First-principles data

With SOGGA, we obtain for monoclinic HfSnO4 (C2/c) (remark: doubtful: it includes the strain energy of another functional's geometry) an enthalpy of formation of -2.63 eV/atom.

Calculations on tetragonal CaIrMnSi2 (I-4m2) with DFT-HSE06 yield a compression modulus of 91 GPa.

With PET-MAD-S 1.6 (machine-learned potential), we obtain for orthorhombic BaSr3ZnCd (Amm2) a compression modulus of 17 GPa.

Calculations on Mg4ZnO5 (R-3m) with rigid-ion Morse (force field) (remark: without LO-TO splitting) yield a maximum zone-center phonon frequency (no LO-TO splitting) of 719 cm⁻¹.

With MACE-MPA-0 (machine-learned potential), we obtain for monoclinic SrCa3Pt4Ga2 (C2) a cell volume per atom of 22.3 Å³/atom.

With PET-OMat-S+D3(BJ) (machine-learned potential), we obtain for trigonal HfSnSSe3 (P3m1) (remark: without LO-TO splitting) a maximum zone-center phonon frequency (no LO-TO splitting) of 320 cm⁻¹.

Calculations on BaAgBiS3 (P21/m) with PBEsol+D3(BJ) (remark: doubtful: it includes the strain energy of another functional's geometry) yield an enthalpy of formation of -1.00 eV/atom.

Calculations on cubic Hf3Au (Pm-3n) with DFT-r2SCAN yield a ρ_calc of 15.11 g/cm^3, an avg. NN distance r_NN of 2.800 Å, a unit-cell parameter a of 5.440 Å and a Hf–neighbour distance averaged over the 14 closest atoms of 3.161 Å.

Calculations on tetragonal Lu2ZnIn (P4/mmm) with PET-OMAD-S (machine-learned potential) yield a Γ-point frequency of the computational cell's topmost phonon branch of 143.7 cm⁻¹.

With Stillinger-Weber (force field), we obtain for tetragonal Cd5S4Te (I-4m2) a cell volume per atom of 26.5 Å³/atom.

With SevenNet-l3i5 (machine-learned potential), we obtain for orthorhombic Ti5Ir (Cmmm) a cell volume per atom of 16.4 Å³/atom.

Calculations on ZrV2B2 (I4/mmm) with DFT-PBEsol yield a bulk resistivity at room temperature of 12.5 μΩ-cm.

With WC, we obtain for tetragonal SrScAs (P4/nmm) (remark: doubtful: it relaxed to a cell whose proportions differ from the given one's by over 8%) a cell volume per atom of 27.1 Å³/atom.

Calculations on orthorhombic Cu3Al5 (Pmm2) with DFT (LDA) yield a N(E) within ~0.2 eV of E_F of 0.330 states/eV per atom.

Calculations on NbPdSi (I4mm) with SevenNet-l3i5 (machine-learned potential) yield a C44 of 52.32 GPa, a Hill-averaged Poisson ratio of 0.440, a polycrystalline longitudinal sound velocity of 5.052 km s⁻¹, a polycrystalline shear wave velocity of 1.654 km s⁻¹ and a θ_D from elastic constants of 223.3 K.

With DD-r2SCANH, we obtain for cubic NaKInGaF6 (F-43m) a theoretical energy gap of 6.91 eV.

Calculations on orthorhombic Cd2Be2S3Se (Amm2) with DFT-r2SCAN yield a static ε_r of 9.2.

Calculations on Si13C (I-4m2) with DFT (LDA) yield a cell volume per atom of 18.0 Å³/atom.

With DFT-r2SCAN, we obtain for orthorhombic CsPtH2 (Cmcm) (fixed FrPtH2 cell) (remark: doubtful: a control may not isolate what it is meant to, or may not be quite as described; without LO-TO splitting) a maximum zone-center phonon frequency (no LO-TO splitting) of 1671 cm⁻¹.

With DFT-HSE06, we obtain for orthorhombic PtSi (Pnma) (under +4.5% shear between [010] and [100]) a N(E) within ~0.2 eV of E_F of 0.183 states/eV per atom, a strain energy per atom of 5.504 meV/atom and a σ_shear of 2.727 GPa.

With DFT-PBEsol, we obtain for monoclinic Na2AcLuSe4 (P2/m) (remark: doubtful) an electron effective mass m* of 0.47 m0.

Calculations on tetragonal Sc2As (P4/nmm) with optB86b-vdW yield a N(E) within ~0.2 eV of E_F of 0.783 states/eV per atom.

With DFT-r2SCAN, we obtain for cubic NbNi5 (F-43m) (under 6 GPa) a unit-cell parameter a of 6.476 Å, a ρ_calc of 9.447 g/cm^3 and an avg. NN distance r_NN of 2.414 Å.

Calculations on hexagonal RuCu3 (P-6m2) with DFT-PBEsol yield a bulk resistivity at room temperature of 16.7 μΩ-cm.

Calculations on tetragonal Cd2TeSe (P-4m2) with DFT-r2SCAN yield a Γ-point frequency of the computational cell's topmost phonon branch of 169.7 cm⁻¹ and a mixing energy relative to CdTe and CdSe in the F-43m structure of 14.73 meV/atom.

With DFT-r2SCAN, we obtain for Na2Li2Cd2Se3S (C2) an average distance from the Na site to its 20 nearest neighbors of 3.813 Å.

With DFT-PBEsol, we obtain for orthorhombic BaAg2HfSe4 (I222) a unit-cell parameter a of 6.698 Å, a b of 7.574 Å, a unit-cell parameter c of 8.490 Å, a ρ_calc of 6.535 g/cm^3, an avg. NN distance r_NN of 2.628 Å and a Se–neighbour distance averaged over the 2 closest atoms of 2.523 Å.

Calculations on LiNbO3-type MgTiO3 (R3c) with DFT-PBEsol yield a static ε_r of 23.4. As measured, MgTiO3 (R-3) has a static permittivity of 17.

With rVV10, we obtain for orthorhombic SiSSe (Ima2) (-1% equibiaxial strain in (010)) (remark: doubtful: it relaxed to a cell whose proportions differ from the given one's by over 8%) a strain energy per atom of 0.828 meV/atom and a mean in-plane stress σ_∥ (positive = tensile) of -0.500 GPa.

With DFT-r2SCAN, we obtain for monoclinic Li2CdSiSe3Te (Cm) a one-third of the trace of the high-frequency dielectric tensor of 5.545 and a directionally averaged long-wavelength refractive index of 2.355.

With PET-MAD-S 1.6 (machine-learned potential), we obtain for orthorhombic CdTe (Pnma) an isotropic average of the lattice thermal conductivity tensor at 300 K of 1.223 W/mK and an average κ_L at 300 K (isotopically pure) of 1.229 W/mK. When CdTe (F-43m) is measured, the thermal conductivity is 6.3 W/(m K).

Calculations on tetragonal HfAg2 (P4/nmm) (under 2.5 GPa) with DFT-HSE06 yield a frequency of the lowest Γ-point optical mode (negative values denote imaginary frequencies) of 66.49 cm⁻¹.